{"formula": "P on the Al site at the Σ11 (113)[1-10] symmetric tilt grain boundary in L1_2 Al3Sc", "case": "solute replacing Al at the GB plane, 1.11 nm² of boundary per solute atom", "xc": "DFT (r2SCAN)", "remark": "not checked against measurements", "segregation energy relative to a substitutional site in bulk Al3Sc (negative = favorable segregation) [eV]": -0.27}